Simulation summary

Compound & System & Functional & Remark & log K for binding at 25 °C \\
\hline
HPO$_{4}$²⁻ binding to [Ru(H$_{2}$O)$_{6}$]³⁺ in water to give [Ru(HPO$_{4}$)(H$_{2}$O)$_{5}$]⁺ with release of H$_{2}$O & ligand, in any protonation state: phosphate & LC-ωPBE-D3(BJ)/SMD//B3LYP-D4 with no outer waters & the same calculation in ωB97M-V/SMD missed its lab check; the method's mean absolute error on like measurements is 8.8 log units & 26.4 \\
complexation equilibrium [Ni(H$_{2}$O)$_{6}$]²⁺ + C$_{2}$H$_{4}$NO$_{2}$⁻ ⇌ [Ni(C$_{2}$H$_{4}$NO$_{2}$)(H$_{2}$O)$_{4}$]⁺ + 2 H$_{2}$O in water & ligand, in any protonation state: glycinate & LC-ωPBE-D3(BJ)/SMD//B3LYP-D4 with no outer waters & the same calculation in ωB97M-V/SMD missed its lab check; the method's mean absolute error on like measurements is 8.8 log units & 17.1 \\